{"formula": "Co3CrS4", "sg": "Cm", "xc": "DFT-r2SCAN", "largest spin magnetic moment in an atom-centered sphere [μ_B]": 1.96}
{"formula": "Sr8PdCu2", "sg": "C2/m", "xc": "r2SCAN+rVV10", "plasma frequency [eV]": 1.38, "rms Fermi velocity ⟨v_F²⟩^(1/2) [×10⁵ m/s]": 1.95, "ρ·λ [×10⁻¹⁶ Ω m²]": 55.1, "minimum plasma frequency [eV]": 1.23, "largest principal value of ω_p [eV]": 1.47, "ρλ along the most favorable axis [×10⁻¹⁶ Ω m²]": 50.1}